{"compound": "KSnPS4", "space_group": "P21/c", "method": "DFT-r2SCAN", "constant-volume specific heat (Cv, 298 K) [kJ/(kg K)]": 0.489}
{"compound": "K2TeO3", "space_group": "P-3", "method": "DFT-r2SCAN", "constant-volume specific heat (Cv, 298 K) [kJ/(kg K)]": 0.501}
{"compound": "NaBa4Sb3O12", "space_group": "Im-3m, #229", "method": "DFT-r2SCAN", "constant-volume specific heat (Cv, 298 K) [kJ/(kg K)]": 0.361}
{"compound": "CuIn5S8", "space_group": "C2, #5", "method": "DFT-r2SCAN", "constant-volume specific heat (Cv, 298 K) [kJ/(kg K)]": 0.357}
{"compound": "zinc thioaluminate", "space_group": "I-4, #82", "method": "DFT-r2SCAN", "constant-volume specific heat (Cv, 298 K) [kJ/(kg K)]": 0.600}
{"compound": "Ca4TiN4", "space_group": "P-1, #2", "method": "DFT-r2SCAN", "constant-volume specific heat (Cv, 298 K) [kJ/(kg K)]": 0.683}
{"compound": "La3CuSnSe7", "space_group": "P63, #173", "method": "r2SCAN+rVV10", "constant-volume specific heat (Cv, 298 K) [kJ/(kg K)]": 0.250}
{"compound": "Mn2CrV3(PO4)6", "space_group": "P1", "method": "r2SCAN+U", "constant-volume specific heat (Cv, 298 K) [kJ/(kg K)]": 0.663}
{"compound": "ordered Sc0.125Al0.875N", "space_group": "Cm, #8", "method": "DFT-r2SCAN", "constant-volume specific heat (Cv, 298 K) [kJ/(kg K)]": 0.714}
{"compound": "CuBS2", "space_group": "P21", "method": "DFT-r2SCAN", "constant-volume specific heat (Cv, 298 K) [kJ/(kg K)]": 0.570}
{"compound": "gillardite (Cu3Ni(OH)6Cl2)", "method": "r2SCAN+U", "constant-volume specific heat (Cv, 298 K) [kJ/(kg K)]": 0.656}
{"compound": "Mg3FeSi2O8", "space_group": "Pmc21", "method": "r2SCAN+U", "constant-volume specific heat (Cv, 298 K) [kJ/(kg K)]": 0.760}
{"compound": "K2YF5", "space_group": "Pnma", "method": "DFT-r2SCAN", "constant-volume specific heat (Cv, 298 K) [kJ/(kg K)]": 0.684}
{"compound": "Ni(VO)2(PO4)2", "space_group": "P21/c, #14", "method": "r2SCAN+U", "constant-volume specific heat (Cv, 298 K) [kJ/(kg K)]": 0.642}
{"compound": "Ba2Cu2HfS5", "space_group": "C2/m, #12", "method": "DFT-r2SCAN", "constant-volume specific heat (Cv, 298 K) [kJ/(kg K)]": 0.314}
{"compound": "SrNi2TeO6", "space_group": "R3, #146", "method": "r2SCAN+U", "constant-volume specific heat (Cv, 298 K) [kJ/(kg K)]": 0.452}
{"compound": "AgMg2F5", "space_group": "Cmcm, #63", "method": "DFT-r2SCAN", "constant-volume specific heat (Cv, 298 K) [kJ/(kg K)]": 0.669}
{"compound": "KNb(PO4)2", "space_group": "C2/c, #15", "method": "DFT-r2SCAN", "constant-volume specific heat (Cv, 298 K) [kJ/(kg K)]": 0.621}
{"compound": "ZrTeSe4", "space_group": "P2/m, #10", "method": "r2SCAN+rVV10", "constant-volume specific heat (Cv, 298 K) [kJ/(kg K)]": 0.269}
{"compound": "EuMgH4", "space_group": "Cmc21, #36", "method": "DFT-r2SCAN", "constant-volume specific heat (Cv, 298 K) [kJ/(kg K)]": 0.417}
{"compound": "SrCuCrS3", "space_group": "P21/m, #11", "method": "DFT-r2SCAN", "constant-volume specific heat (Cv, 298 K) [kJ/(kg K)]": 0.458}
{"compound": "Sm3Sb5O12", "space_group": "I-43m, #217", "method": "DFT-r2SCAN", "constant-volume specific heat (Cv, 298 K) [kJ/(kg K)]": 0.323}
{"compound": "ZnScMo3O8", "space_group": "Cc, #9", "method": "r2SCAN+U", "constant-volume specific heat (Cv, 298 K) [kJ/(kg K)]": 0.470}
{"compound": "Ca3GeO4Cl2", "space_group": "Pnma, #62", "method": "DFT-r2SCAN", "constant-volume specific heat (Cv, 298 K) [kJ/(kg K)]": 0.628}